Task: estimate the ωB97X-D3(BJ) result for the gas-phase ligand exchange IrH3F3 + BH3 → IrH4F2 + BH2F (remark: a species has a lower, rearranged form).
Answer: Ir-H bond length in the first product (bond formed by the reaction) 1.64 Å, Mayer bond order of the first product's new iridium–hydrogen bond 0.79 and charge on Ir in the first product from Hirshfeld population analysis 0.41 e